Calculated properties

RPBE//rev-vdW-DF2 run on PH2* → PH* + H* on Ru(0001) (remark: not checked against measurements) finished: reaction energy (each species adsorbed separately) = -0.66 eV
rev-vdW-DF2//r2SCAN+rVV10 run on clean (110) facet of Mo, reaction SiMe3(NMe2) → SiMe3* + NMe2* (SiMe3(NMe2) = (dimethylamino)trimethylsilane), lateral cell area: 1.12 nm² (remark: not checked against measurements) finished: reaction energy (from the separated reactants to the adsorbed products) = -2.15 eV